DFT results

Q: What does PBE hop and exchange barriers with kinetic Monte Carlo give for Rh on Rh(100), at 520 K and 0.03 ML/s?
A: The fraction exchanged into the seed is 0.0 %.

Q: What does PBE hop and exchange barriers with kinetic Monte Carlo give for Cu on Pd(100) at −2% strain, at 284 K and 0.001 ML/s?
A: The fraction exchanged into the seed is 0.0 %.

Q: What does PBE hop and exchange barriers with kinetic Monte Carlo give for Pd on Pd(100) at +2% strain, at 720 K and 100 ML/s?
A: The fraction exchanged into the seed is 0.0 %.

Q: What does PBE hop and exchange barriers with kinetic Monte Carlo give for the Cu overlayer formed on Rh(100) at T = 400 K and F = 0.03 ML s⁻¹?
A: The fraction exchanged into the seed is 0.0 %.

Task: estimate the PBE hop and exchange barriers with kinetic Monte Carlo result for Au on Pd(100) at −2% strain, at 370 K and 3 ML/s.
Answer: fraction exchanged into the seed 0.0 %

Q: What does PBE hop and exchange barriers with kinetic Monte Carlo give for Ag deposited on Ag(100) at 300 K at a rate of 0.5 ML/s?
A: The fraction exchanged into the seed is 0.0 %.

Q: What does PBE hop and exchange barriers with kinetic Monte Carlo give for Cu deposited on Cu(100) at 400 K at a rate of 4 ML/s?
A: The fraction exchanged into the seed is 0.0 %.